{"formula": "monoclinic PbCd3S4(010)", "sg": "Cm", "case": "10.5 Å film", "xc": "DFT (LDA)", "valence band maximum below the vacuum level [eV]": 5.4}
{"formula": "tetragonal KAuTe2(100)", "sg": "P4/mbm", "case": "8.0 Å film", "xc": "SCAN+rVV10", "valence band maximum below the vacuum level [eV]": 5.5}
{"formula": "rhombohedral ordered Hg0.5Zn0.5O(10-10)", "sg": "R-3m", "case": "5.5 Å film", "xc": "DFT (r2SCAN)", "valence band maximum below the vacuum level [eV]": 5.2}
{"formula": "tetragonal FrLiMgTe2(100)", "sg": "I-4m2", "case": "6.9 Å film", "xc": "hybrid DFT (HSE06)", "remark": "doubtful: the cells may differ in a second way, such as a distortion that only some of them made, so their differences needn't come from the stated change", "valence band maximum below the vacuum level [eV]": 4.7}
{"formula": "monoclinic Rb2VSe5(001)", "sg": "C2", "case": "9.8 Å film", "xc": "DFT (r2SCAN)", "remark": "not the ground state", "valence band maximum below the vacuum level [eV]": 4.3}
{"formula": "orthorhombic Cd3SSeTe(100)", "sg": "Imm2", "case": "4.4 Å film", "xc": "WC", "valence band maximum below the vacuum level [eV]": 5.4}
{"formula": "tetragonal LaAgOSe(100)", "sg": "P4/nmm", "case": "8.2 Å film", "xc": "DFT (LDA)", "valence band maximum below the vacuum level [eV]": 4.0}
{"formula": "BaSrW2O8", "sg": "I-4m2", "case": "(100) surface, 11.8 Å film", "xc": "r²SCAN+rVV10", "valence band maximum below the vacuum level [eV]": 7.5}
{"formula": "monoclinic InAlS3", "sg": "C2/m", "case": "ultrathin sheet, 1 layer", "xc": "optPBE-vdW", "valence band maximum below the vacuum level [eV]": 7.0}
{"formula": "Y2Zr2O7", "sg": "C2/m", "case": "(010) surface, 14.1 Å film", "xc": "r²SCAN+D3(BJ)-ATM", "valence band maximum below the vacuum level [eV]": 5.9}
{"formula": "orthorhombic Sr2CdSb2(110)", "sg": "Cmc21", "case": "9.1 Å film", "xc": "HSE12", "valence band maximum below the vacuum level [eV]": 3.5}
{"formula": "monoclinic ordered In0.2Ga0.2Al0.6As(010)", "sg": "Cm", "case": "4.1 Å film", "xc": "hybrid DFT (HSE06)", "valence band maximum below the vacuum level [eV]": 5.9}